Calculated properties

Compound  Space group  System  Functional  Result
SiBC$_{2}$  P-4m2  -  r²SCAN  computed bandgap 0.00 eV
SnO  P2$_{1}$3  -  HSE06, on the structure from r²SCAN+rVV10  HSE06 electronic dielectric constant 6.83
GeNb$_{2}$Te$_{4}$  P2$_{1}$/c  temperature: 300  r²SCAN+rVV10  lattice thermal conductivity along the most conductive direction at 300 K (dispersion-corrected r2SCAN) 13.5 W/(m·K); r2SCAN-BTE orientationally averaged lattice thermal conductivity at 300 K in the isotopically pure limit 9.46 W/(m·K); r2SCAN BTE 4ph share of heat-carrying phonon scattering at T = 300 K 3.0 %; phonon mean free path at 50% cumulative lattice thermal conductivity at 300 K (BTE, r2SCAN) 86.7 nm; κ$_{ph}$,a (300 K, r2SCAN BTE) 13.51 W/(m·K); BTE-calculated b-direction phonon thermal conductivity κ$_{ph}$ at 300 K in r2SCAN 12.98 W/(m·K)
alabandite (MnS)  -  -  r²SCAN+rVV10, with HSE06's ε∞  highest zone-centre phonon wavenumber with the longitudinal-optical (LO) correction 322 cm-1